Simulation summary

amorphous In-Ga oxide (In:Ga = 1:1), O atom (bonded to 3 Ga; 2.87 Å from the defect) at an O vacancy holding one H (charge +1; as H on metal; the missing O was bonded to 2 In and 1 Ga; nearest metals Ga at 1.7 Å, In at 2.1 Å, In at 2.8 Å, Ga at 3.1 Å and Ga at 3.2 Å) / LAK on r²SCAN geometries (remark: such values missed their lab check; a learned potential made the glass) / ¹⁷O QCC (C_Q): 4.96 MHz
low-density non-crystalline InGaZnO4 (mass density 5.53 g/cm³), O atom (bonded to 2 In, 1 Ga and 1 Zn at 1.90 to 2.33 Å), pristine structure from quench run 2 / r2SCAN (remark: such values missed their lab check; a learned potential made the glass) / ¹⁷O QCC (C_Q): 2.77 MHz / electric field gradient asymmetry parameter: 0.55
amorphous oxide of Ga and Zn in the atomic ratio 1:2, O atom (bonded to 1 Ga and 2 Zn; 3.17 Å from the defect) at an O vacancy holding one H (charge -1; as H on metal; the missing O was bonded to 4 Zn; nearest metals Zn at 1.6 Å, Zn at 1.8 Å, Zn at 1.9 Å, Zn at 2.1 Å and Zn at 2.9 Å) / r2SCAN (remark: such values missed their lab check; a learned potential made the glass; it may ionize in a larger cell; metals trap two of the electrons, and in HSE06 such forms are almost never as stable as charge +1) / ¹⁷O QCC (C_Q): 3.17 MHz / electric field gradient asymmetry parameter: 0.57
In2O3 in the amorphous state, O atom (bonded to 4 In; 3.40 Å from the defect) at interstitial H (charge +1; as a hydroxyl; nearest metals In at 2.7 Å, In at 2.7 Å, In at 2.7 Å, In at 2.8 Å and In at 2.9 Å) / LAK on r²SCAN geometries (remark: such values missed their lab check; a learned potential made the glass) / ¹⁷O QCC (C_Q): 1.93 MHz